Simulation summary

r2SCAN+rVV10 gives SbSe₂ (P-3m1, #164) (remark: doubtful: it includes the strain energy of another functional's geometry) a total-energy difference E − E_C2/m of 54.58 meV/atom.